First-principles data

r2SCAN+U+rVV10 shifted to the HSE06 gap run on triclinic dichromium pentoxide (P-1) finished: refractive index at 589 nm in a direction 43° from the b axis = 2.42, refractive index n at 44° from [100] (λ = 589 nm) = 2.48, refractive index n for 589 nm light polarised at 32° to the c axis = 2.70
r2SCAN+rVV10 shifted to the HSE06 gap run on orthorhombic Bi₂MgSrBa (Cmc2₁) finished: n (E ∥ a, λ = 589 nm) = 4.25, b-axis refractive index at 589 nm = 4.30, refractive index along the c axis at 589 nm = 4.13
r2SCAN shifted to the HSE06 gap run on rhombohedral NpLi₂NaCl₆ (R3) finished: ordinary refractive index at 589 nm = 1.70, refractive index along the c axis at 589 nm = 1.71
r2SCAN shifted to the HSE06 gap run on monoclinic NpHgSr₂O₆ (C2/m) finished: refractive index at 589 nm nearly normal to the bc plane = 2.18, b-axis refractive index at 589 nm = 2.23, refractive index n for 589 nm light polarised at 8° to the c axis = 2.27
r2SCAN shifted to the HSE06 gap run on monoclinic ZrCu₂Ca₂S₅ (C2/m) finished: refractive index n at 11° from [100] (λ = 589 nm) = 2.73, b-axis refractive index at 589 nm = 3.02, refractive index n for 589 nm light polarised at 15° to the c axis = 3.24
r2SCAN+rVV10 shifted to the HSE06 gap run on monoclinic C₁₂H₁₂CdO₆ (C2/c) finished: refractive index n at 12° from [100] (λ = 589 nm) = 1.85, refractive index n for 589 nm light polarised at 18° to the c axis = 2.10, b-axis refractive index at 589 nm = 2.27
r2SCAN shifted to the HSE06 gap run on orthorhombic ZnPbNa₂F₈ (Cmmm) finished: n (E ∥ a, λ = 589 nm) = 1.49, b-axis refractive index at 589 nm = 1.45, refractive index along the c axis at 589 nm = 1.52
r2SCAN+rVV10 shifted to the HSE06 gap run on tetragonal Cs₂TeI₂Cl₄ (I4/mmm) finished: ordinary refractive index at 589 nm = 2.22, refractive index along the c axis at 589 nm = 3.21